Computed values

HSE run on near-interfacial V_O in an amorphous Al₂O₃/InGa₃Zn₂O₈ bilayer, both layers amorphous, 4.0 Å into the amorphous InGa3Zn2O8 from interface 1, at a site bonded to 2 Ga + 1 In (remark: one site in one model) finished: M_tot (spin) for charge state 0 = 0.00 μ_B, smallest Ga-Ga interatomic distance across the vacant site (charge state 0) = 2.61 angstrom
GGA-PBEsol run on ε-Cu₃Sn (Pmmn), r2SCAN structure, axes a < c < b finished: G/A (ballistic) across (111) = 0.777 ×10¹⁵ S/m²
LAK on r2SCAN geometries run on amorphous ternary oxide containing indium and zinc in a mole ratio of 5 to 1, O atom (neighbours Zn at 1.90 Å (which has 4 O), Zn at 2.03 Å (4 O), Zn at 2.05 Å (4 O), In at 2.23 Å (6 O); 2.38 Å from the defect) at interstitial H (charge 0; as H on metal; nearest metals Zn at 1.9 Å, Zn at 2.8 Å, Zn at 3.0 Å, In at 3.0 Å and In at 3.1 Å) (remark: a learned potential made the glass; this form is never the stable one in HSE06) finished: isotropic ¹⁷O hyperfine constant a_iso = -47.6 MHz, oxygen-17 principal hyperfine parameter A of smallest magnitude = -32.2 MHz, principal ¹⁷O hyperfine coupling constant of intermediate magnitude = -32.9 MHz, largest-magnitude principal value of the ¹⁷O hyperfine tensor = -77.7 MHz
optB88-vdW//rev-vdW-DF2 run on the reaction WO(OH)* → WO2* + H* on W(110) (remark: the same calculation in rev-vdW-DF2 missed its lab check) finished: activation energy from the adsorbed reactant = 0.72 eV
DD-PBE0 run on interstitial H in amorphous In-Ga-Zn-O with an In:Ga:Zn atomic ratio of 1:1:4, 156-atom sample no. 4, Fermi level at the conduction band minimum, against ½H2 (remark: a learned potential made the glass; not checked against measurements; includes a lasting rearrangement of the glass) finished: energy of formation at the most favourable site as a hydroxyl group with two neighbouring trapped electrons (charge -1) = -1.28 eV
RPBE on PBEsol geometries run on Ir (Fm-3m), Fe on Ir's site at the 1/2⟨110⟩ edge dislocation, Burgers vector 1/2⟨110⟩, line along ⟨112⟩, glide plane (111), one defect per 9.4 Å of line (remark: the same calculation in r2SCAN missed its lab check in other metals) finished: dislocation binding energy Eb (Eb > 0 means attraction) = 0.38 eV
harmonic transition-state theory on r2SCAN+rVV10//rev-vdW-DF2 run on bond-breaking step that turns adsorbed Ti(NH₂)Br₃ into adsorbed Ti(NH)Br₃ plus hydrogen adatom on N/Ti-terminated TiN(100) (remark: the same calculation in rev-vdW-DF2 missed its lab check on barriers) finished: log10(kf/s⁻¹) at 200 °C = -0.3, log10(kf/s⁻¹) at 300 °C = 2.0, log10(kf/s⁻¹) at 400 °C = 3.6, log10 of the reverse reaction rate per site in s⁻¹ at unit coverages and 300 °C = 6.1
r2SCAN+rVV10 run on rutile TiO2 with 1 Si for Ti in 8 formula units, stress-free, space group C2/m, the ideal rutile cell's axes a ≤ b (remark: not checked against measurements) finished: unit-cell dimension a = 4.539 angstrom, b-axis lattice constant = 4.539 angstrom, unit-cell edge length c = 2.921 angstrom, volume per f.u. = 30.09 Å3, max(abs(α − 90°), abs(β − 90°), abs(γ − 90°)) = 0.2 °
rev-vdW-DF2 run on c-C(CH₂CH₃)(Si)CHCHCHCH on NiSi(111) with mixed Ni/Si termination finished: Bader charge on the adsorbate (net) = -1.00 e, ΔWF on adsorption, 1.16 nm² per adsorbate = -0.60 eV, highest adsorbate normal-mode frequency (harmonic approximation) = 3100 cm⁻¹
transition-state theory on optB88-vdW//r2SCAN+rVV10 run on Co(0001) (clean surface), reaction Ru(EtCp)(NC4H4) → C11H12NRu* + H* (by C-H scission; Ru(EtCp)(NC4H4) = (ethylcyclopentadienyl)(pyrrolyl)ruthenium), 0.84 nm² cell, gas at 10 Pa (remark: r2SCAN+rVV10 missed its lab check on sticking probabilities; a higher saddle may lie on the way; crowded by its periodic images; the adsorbed molecule has a nearly broken bond; with estimated vibrations) finished: Arrhenius activation energy of the reaction from the adsorbed state at 250 °C = 1.36 eV, log10(k/s⁻¹) from the adsorbed state at 250 °C = 0.7
ωB97M-V//PBE0-D3(BJ) run on gas-phase reaction Co(iPr-dad)2 → Co(iPr-dad) + iPr-dad, iPr-dad: 1,4-diisopropyl-1,4-diazabutadiene (remark: not checked against measurements; spin-contaminated; a ground state's spin is unsure) finished: ΔH_rxn at 298 K = 308.9 kJ/mol
rev-vdW-DF2 run on hfac ligand decomposition on Ru(0001) (hfac* → CF₃C(O)CC(CF₃)O* + H*), hfac: hexafluoroacetylacetonate (remark: not checked against measurements) finished: reaction energy with each species adsorbed separately = 0.02 eV
rev-vdW-DF2 run on CH₃CH₂CH₂* → CH₃CHCH₂* + H* on Cu(111) (remark: this method missed its lab check) finished: activation energy from the adsorbed reactant = 0.63 eV
r²SCAN run on amorphous InGaZnO₄ with a low mass density of 5.24 g cm⁻³, O atom (bonded to 1 In, 1 Ga and 1 Zn; 3.55 Å from the defect) at an O vacancy (charge 0; the missing O was bonded to 1 In, 1 Ga and 1 Zn; nearest metals Ga at 1.5 Å, Zn at 1.7 Å, In at 2.3 Å, Zn at 3.0 Å and Zn at 3.2 Å) (remark: not checked against measurements; a learned potential made the glass; the structure isn't a minimum in HSE06; with the core hole its sign may differ) finished: O 1s BE shift (initial state only) vs. mean O BE of the defect-free film = -0.55 eV, O 1s BE shift (initial state only, same atom, defective minus pristine) = 0.15 eV
r2SCAN+rVV10+SOC run on Bi substituting for In in free-standing monolayer InSe (remark: such values missed their lab check) finished: (-/0) charge transition level above the VBM = 2.13 eV, (-/0) charge transition level below the CBM = -0.08 eV, position of the 0/-1 defect transition level relative to E_vac = -4.11 eV
r2SCAN+rVV10 run on polar orthorhombic (Pca21) HfO2 with Sr on 6.25% of the cation sites and compensating vacancies on 3.12% of the O sites, (001) film at 0% biaxial strain, one quasi-random Hf30Sr2O62 cell, single domain, axis 1 the long one and 3 along the polarization as counted from fluorite (remark: not checked against measurements) finished: substrate-clamped piezoelectric constant d33,f in the out-of-plane direction = -3.85 pm/V
HSE06+D3(BJ)//r2SCAN+rVV10 run on 1T-HfS₂-monolayer-supported Ir2 cluster, lowest form found, including any reaction with the surface (remark: the same calculation in r2SCAN+rVV10 missed its lab check; it reacts with the surface, and a lower structure may well be missing) finished: per-atom dissociation energy of the supported cluster into isolated adatoms = 1.13 eV, average binding energy per atom of the supported cluster, free-atom reference (positive = bound) = 5.87 eV
harmonic transition-state theory on optB88-vdW//rev-vdW-DF2 run on reaction Mo(CH2CHCH2)Cp(CO)2* + O* → Mo(CH2CCH2)Cp(CO)2* + OH* on Mo(321) (remark: the same calculation in rev-vdW-DF2 missed its lab check on barriers; the barrier may be far too high, as the path may not begin at the reactant's lowest pose; only an estimate, as no saddle converged) finished: log10 of the forward reaction rate per site in s⁻¹ at unit coverages and 200 °C = -3.6, log10 of the forward reaction rate per site in s⁻¹ at unit coverages and 300 °C = -0.5, log10 of the forward reaction rate per site in s⁻¹ at unit coverages and 400 °C = 1.7, log10 of the reverse reaction rate per site in s⁻¹ at unit coverages and 300 °C = 1.4
r2SCAN+rVV10//rev-vdW-DF2 run on cyclo[CH(SiI)CHCHCHCH]* on Si-terminated PtSi(011) (lattice axes b < a < c) (remark: the same calculation in rev-vdW-DF2 missed its lab check; some starts fell apart, so it may be short-lived) finished: E_form using HI, SiH₄, CH₄ and H₂ gases as references = 3.60 eV
r2SCAN+rVV10 run on Ga-doped wurtzite Al₀.₇₅Sc₀.₂₅N with Ga on 16.7% of cation sites, (0001) film at -2% biaxial strain, one quasi-random Al28Sc12Ga8N48 cell (remark: this method missed its lab check) finished: kt2 (electromechanical coupling) = 6.5 %
ωB97X-D3(BJ) run on gaseous Pt(cod)⁺, doublet, cation of: (1,5-cyclooctadiene)platinum finished: Hirshfeld atomic charge of Pt = 0.49 e, Hirshfeld charge on the 1,5-cyclooctadiene ligand = 0.51 e, Hirshfeld spin on Pt = 0.71, Hirshfeld spin population on the 1,5-cyclooctadiene ligand = 0.29
r2SCAN with HSE06 band edges + a polaron self-interaction correction run on ordered Hf₀.₅Zr₀.₅O₂ (P1̄), B_Zr, an ordered alloy (remark: this method missed its lab check on levels) finished: zero-phonon transition energy for electron capture by the q = 0 defect = 4.30 eV, structural relaxation energy after a defect of charge 0 captures an electron = 1.25 eV, mean phonon energy Eph for capture of an electron by the 0 charge state = 59 meV, Huang–Rhys factor (lower bound) for electron capture in the 0 charge state = 21.1, classical barrier for nonradiative electron capture in the 0 charge state = 1.87 eV, emission bandwidth at 300 K for electron capture by a center of charge 0 = 0.71 eV
DD-PBE0 on HSE06 geometries run on α-quartz silica, C_Si-Ge_Si complex, charge +1, spin 1/2, about C1 symmetry, nucleus: Si with 4 O at 1.60 to 1.66 Å, 1.66 Å from the atom with the most spin finished: local spin population from Voronoi analysis = -0.003 electrons
PBEsol (partly with r2SCAN force constants) run on cubic diamond (carbon) finished: highest phonon frequency ν_max = 39.8 THz, angle-averaged slow transverse acoustic (STA) wave speed = 11.8 km s⁻¹, speed of sound of the fast TA branch averaged over all directions = 12.5 km s⁻¹, longitudinal speed of sound vL averaged over all directions = 18.1 km s⁻¹
ωB97M(2)//PBE0-D3(BJ) run on the gas-phase reaction [BCl2(OH)]2 → 2 BCl2(OH) (remark: not checked against measurements; the dimer is a loose pair) finished: ΔH_diss(298 K) = 21.7 kJ/mol
ωB97M-V//ωB97X-D3(BJ) run on gaseous SO2I2, name: diiododioxosulfur (remark: not checked against measurements) finished: vertical ionization energy = 10.09 eV, IE_ad (cation made up of loosely associated fragments) = 7.94 eV, vertical electron affinity (VEA) = 2.26 eV, adiabatic electron affinity = 3.48 eV
r2SCAN on HSE06 geometries run on zinc-blende GaP (F-43m), vacancy of Ga, charge -1, spin 1, about C3v symmetry, nucleus: Ga with 4 P at 2.33 to 2.39 Å, 4.44 Å from the atom with the most spin, mean of 3 alike finished: local spin population from Voronoi analysis = 0.005 electrons
ωB97M-V/C-PCM//B3LYP-D4 with no outer waters run on [Cr(H₂O)₆]³⁺(aq) + C₂O₄²⁻(aq) ⇌ [Cr(C₂O₄)(H₂O)₄]⁺(aq) + 2 H₂O, ligand, in any protonation state: oxalate (remark: the same calculation in ωB97M-V/SMD missed its lab check) finished: common logarithm of the equilibrium binding constant at 25 °C = 39.2
DFT-LDA run on Y-doped wurtzite AlN with Y on 8.33% of cation sites, (0001) film at +3% biaxial strain, one quasi-random Al44Y4N48 cell, single domain (remark: not checked against measurements) finished: elastic stiffness coefficient c11 (Voigt notation) = 309 GPa, elastic stiffness coefficient c12 (Voigt notation) = 111 GPa, elastic stiffness coefficient c13 (Voigt notation) = 115 GPa, elastic stiffness coefficient c33 (Voigt notation) = 240 GPa, elastic stiffness coefficient c44 (Voigt notation) = 118 GPa
r2SCAN+rVV10 run on clean monoclinic HfO₂(1̄11) slab, Hf atom (bonded to 4 Cl, and to 2 O of the surface) of intact adsorbed HfCl4, coverage 0.76 per nm² (remark: partly dissociated, with a bond stretched by over 18%) finished: smallest bond length d(Hf–Cl) = 2.33 angstrom, Hf-Cl bond length (max) = 2.75 angstrom, min. Hf-O bond length (to surface) = 1.99 angstrom, longest Hf–O bond length to the surface = 2.10 angstrom, height relative to the topmost heavy atom of the surface before adsorption = 1.3 angstrom
r2SCAN + a Boltzmann size-effect model run on TiB (titanium monoboride) (Pnma), (001) top surface, current in that plane and perpendicular to [010], single crystal with fully diffuse surfaces (remark: not checked against measurements; its bulk resistivity comes from a calculation that missed its lab check) finished: 295 K resistivity of a 5 nm-thick film = 42.9 micro-ohm cm, 295 K resistivity of a 10 nm-thick film = 34.3 micro-ohm cm, 295 K resistivity of a 20 nm-thick film = 29.9 micro-ohm cm
HSE run on self-trapped holes (a peroxide at charge +2) in amorphous In-Ga-Zn oxide (In:Ga:Zn = 3:1:2), on atoms within a few Å of an O site at the top of the valence band, originally bonded to Zn at 1.97 Å, Zn at 1.99 Å, In at 2.09 Å, Zn at 2.17 Å, Fermi level at the conduction band minimum, against the perfect film (remark: a learned potential made the glass; not checked against measurements, and a related check on crystals missed; one site in one model) finished: formation energy at charge +2 = 3.02 eV